Computed values

| Compound | Space group | System | Theory | Surface formation energy [J/m²] |
|---|---|---|---|---|
| chalcopyrite zinc tin antimonide | - | (110) facet | DFT-r2SCAN | 0.54 |
| BiNiO3 (bismuth nickelate) | #14 | (001) facet | r2SCAN+rVV10 | 1.13 |